Computed values

Ag2CdSSnTe3 in Cm was studied in HSE06, where its theoretical E_g^dir equals 0.66 eV.
Within r²SCAN, CaGeO3 in Cmcm is found to have a theoretical density of 5.13 g/cc, a formation energy with respect to competing phases of 99 meV atom⁻¹ and an E_coh per atom of 5.31 eV per atom. In the lab, CaGeO3 (perovskite, Pnma) shows a density of 5.17 g/cm³.
Within r²SCAN+rVV10, In2SiTe6 in C2/c is found to have a theoretical density of 5.04 g/cc, a formation energy with respect to competing phases of 121 meV atom⁻¹ and an E_coh per atom of 2.96 eV per atom.
Within HSEsol, Rb24Cd7SnI40 in I-4m2 is found to have a theoretical density of 4.23 g/cc and a formation energy with respect to competing phases of 28 meV atom⁻¹.
Within r²SCAN, the (010) surface of Li2Mg2Ag5 in P-1 is found to have a specific surface energy of 0.78 J/m^2.
Ba4Ga3Si in Pmm2 was studied in r²SCAN, where its shear modulus equals 15 GPa and its E equals 38 GPa.
Ga2GeSe in I-42d was studied in the study of doping limits (r²SCAN, against HSE06's band edges), where its n-type Fermi-level pinning position below the conduction band edge equals 0.15 eV and its p-type pinning energy relative to the VBM equals 0.14 eV.
Ag16Cu8O32P7Pd in P1 was studied in r²SCAN, where its volume equals 12.8 Å3/atom.
Ca3Bi2Se6 in R-3m was studied in HSE06, where its theoretical E_g^dir equals 1.51 eV and its theoretical electronic band gap E_g with SOC included equals 0.77 eV.
The (110) surface of TiTaN2 in P4/mmm was studied in r²SCAN+rVV10, where its specific surface energy equals 1.67 J/m^2.
Within RPBE, a (110) slab of sphalerite (SZn) is found to have a RPBE ΔE_ads(*C) of 5.08 eV.
CaLa3AlS7 in P63 was studied in r²SCAN, where its conduction-band effective mass equals 2.48 m₀.
Ba2PdO3 in Immm was studied in HSE06, where its theoretical E_g^dir equals 2.12 eV.
Within r²SCAN, Co8VY3 in R3m is found to have a theoretical density of 7.30 g/cc, a formation energy with respect to competing phases of 85 meV atom⁻¹, an E_coh per atom of 4.63 eV per atom and a D(E_F) of 0.91 per eV per atom.
Within r²SCAN+rVV10, F5Sr2 in R-3m is found to have a heat of formation of -3.62 eV per atom.
Within r²SCAN, O2Ti5 in C2/c is found to have a compression modulus of 177 GPa.